Task: estimate the hybrid DFT (HSE06) result for Ga(OH)2F (P21/c).
Answer: volume 8 Å³ per atom